DFT results

Calculations on Au<sub>7</sub>Sn<sub>2</sub>Ge<sub>2</sub> in C2/m, no. 12 with r²SCAN yield a states at Fermi level with spin-orbit coupling of 0.39 per eV per atom.

Calculations on Ca<sub>2</sub>AgAu<sub>2</sub>Zn in Ibam, no. 72 with r²SCAN yield a states at Fermi level with spin-orbit coupling of 0.45 per eV per atom.

Calculations on CsAu<sub>3</sub>Ga<sub>2</sub> in Pnma, no. 62 with r²SCAN yield a states at Fermi level with spin-orbit coupling of 0.34 per eV per atom.

With r2SCAN+rVV10, we obtain for LaPdBi<sub>2</sub> in I4/mmm, no. 139 a states at Fermi level with spin-orbit coupling of 0.50 per eV per atom.

Calculations on Sc<sub>3</sub>Te<sub>4</sub> in Cmmm, no. 65 with r2SCAN+rVV10 yield a states at Fermi level with spin-orbit coupling of 0.34 per eV per atom.

Calculations on Pd<sub>5</sub>Pt<sub>6</sub>Bi in Immm, no. 71 with r²SCAN yield a states at Fermi level with spin-orbit coupling of 1.27 per eV per atom.

Calculations on Pd<sub>5</sub>Sb<sub>2</sub>Te<sub>2</sub> in C2/m, no. 12 with r²SCAN yield a states at Fermi level with spin-orbit coupling of 0.42 per eV per atom.

With r²SCAN, we obtain for Zr<sub>4</sub>InC<sub>2</sub>Sb in P-6m2, no. 187 a states at Fermi level with spin-orbit coupling of 0.35 per eV per atom.

Calculations on Ca<sub>2</sub>RuPtN in P4/mmm, no. 123 with r²SCAN yield a states at Fermi level with spin-orbit coupling of 0.40 per eV per atom and a cohesive energy with spin-orbit coupling of 4.68 eV/atom.

With r²SCAN, we obtain for W<sub>2</sub>CrFe<sub>3</sub> in R-3m, no. 166 a states at Fermi level with spin-orbit coupling of 1.22 per eV per atom and a cohesive energy with spin-orbit coupling of 5.22 eV/atom.

With r²SCAN, we obtain for SrNi<sub>2</sub>Ir<sub>3</sub> in P6/mmm, no. 191 a states at Fermi level with spin-orbit coupling of 1.01 per eV per atom.

With r2SCAN+rVV10, we obtain for Ca3Ag4Bi4 in Immm a states at Fermi level with spin-orbit coupling of 0.18 per eV per atom.

Calculations on LaYb<sub>3</sub>S<sub>6</sub> in P2<sub>1</sub>/m, no. 11 with r2SCAN+rVV10 yield a states at Fermi level with spin-orbit coupling of 0.45 per eV per atom.

Calculations on Sc<sub>3</sub>CuSn<sub>3</sub> in C2/m, no. 12 with r²SCAN yield a states at Fermi level with spin-orbit coupling of 0.58 per eV per atom.

With r²SCAN, we obtain for Pt<sub>3</sub>Zn in C2/m, no. 12 a states at Fermi level with spin-orbit coupling of 0.78 per eV per atom and a cohesive energy with spin-orbit coupling of 4.53 eV/atom.

With r²SCAN, we obtain for HfZrCO in R3m, no. 160 a states at Fermi level with spin-orbit coupling of 0.24 per eV per atom and a cohesive energy with spin-orbit coupling of 7.45 eV/atom.